formula, space group, case, theory, E_vac − E_F [eV]
(100) SnCuPd4 surface, "C2/m, no. 12", 9.0 Å film, r²SCAN, 4.83
(111) Ga6FeY2 surface, "Fm-3m, no. 225", 19.8 Å film, GGA-PBEsol, 4.22